Simulation summary

- ZnCoTi in Cmcm: r²SCAN calculated band gap 0.0 eV
- Ta$_{3}$RhS$_{6}$ in P6$_{3}$22: r²SCAN plasma frequency 1.50 eV, rms Fermi velocity 2.22 ×10⁵ m/s, resistivity times mean free path 53.8 ×10⁻¹⁶ Ω m², lowest plasma frequency 1.43 eV, highest plasma frequency 1.61 eV, resistivity times mean free path along best axis 47.4 ×10⁻¹⁶ Ω m²
- WFeB4 in P-6m2: r²SCAN permittivity at 633 nm (ε1) 4.1, permittivity at 633 nm (ε2) 21
- MoTa$_{2}$Sr$_{3}$O$_{9}$ in P$\bar{3}$m1: r²SCAN+U field gradient Vzz (Ta) 1.16 ×10²¹ V/m², field gradient's asymmetry (Ta) 0.00, quadrupole coupling size (Ta) 88.8 MHz, highest NQR line (Ta) 19.0 MHz, field gradient Vzz (Mo) -0.48 ×10²¹ V/m², field gradient's asymmetry (Mo) 0.00
- Rh$_{4}$MoTi$_{5}$ in P4/mmm: r²SCAN calculated band gap 0.0 eV
- Ga$_{3}$PdNb$_{2}$ in P6$_{3}$/mmc: r²SCAN mean Bader charge (Nb) 0.76 e, mean Bader charge (Pd) -1.07 e, mean Bader charge (Ga) -0.15 e
- CaY2Te4 in P2/m: r²SCAN+rVV10 electron mass (along b) 0.25 m_e, electron mass (along [101]) 0.29 m_e, electron mass (along [10−1]) 2.6 m_e
- NiCaBa in P2$_{1}$/m: r²SCAN+rVV10 electrons per atom (filled shells, Ba 5p) 6.0, band centre from the Fermi level (filled shells, Ba 5p) -14.09 eV, electrons per atom (filled shells, Ni 3d) 9.1, band centre from the Fermi level (filled shells, Ni 3d) -1.44 eV
- MgTi2Mo in P4/mmm: r²SCAN absorption of a small sphere in water (400 to 700 nm) 11 μm²/μm³, absorption of a small sphere in water (700 to 1350 nm) 4.1 μm²/μm³
- CoAs2Te2O10 in P-1: r²SCAN+U bulk over shear modulus 1.82, longitudinal sound speed 5.82 km/s, transverse sound speed 3.28 km/s, mean sound speed 3.65 km/s, Debye temperature 485 K, minimum lattice thermal conductivity 1.4 W/(m K)
- GaIn$_{4}$IrLa in P4/mmm: r²SCAN interband ε2 (0.5 eV) 49, interband ε2 (0.75 eV) 39, interband ε2 (1 eV) 31, interband ε2 (1.25 eV) 28, interband ε2 (1.5 eV) 24, interband ε2 (2 eV) 24
- Sn$_{5}$Ca in Immm: r²SCAN unscreened plasma energy of free electrons 6.26 eV, least unscreened plasma energy over polarisations 4.50 eV, lowest plasmon 13.15 eV, plasmonic quality −ε1/ε2 at 633 nm 1.2, sunlight absorbed by an opaque piece 22 %, daylight through a 10 nm film 19 %
- Ga$_{4}$MgY in P$\bar{6}$m2: r²SCAN wavelength (dip in reflectance) 550 nm, reflectance (dip in reflectance) 62 %
- Al$_{2}$Ti$_{4}$CN in P$\bar{3}$m1: r²SCAN mean interband ε2 from 800 to 2500 nm 27
- In$_{3}$PdRh$_{2}$Y$_{3}$ in P$\bar{6}$2m: r²SCAN elastic constant (C11) 139 GPa, elastic constant (C12) 87.5 GPa, elastic constant (C13) 87.5 GPa, elastic constant (C33) 124 GPa, elastic constant (C44) 49.5 GPa
- PdFeY$_{2}$C in P4/mmm: r²SCAN mean Bader basin volume (Y) 15.2 Å³, mean Bader basin volume (Fe) 16.6 Å³, mean Bader basin volume (Pd) 29.6 Å³, mean Bader basin volume (C) 14.2 Å³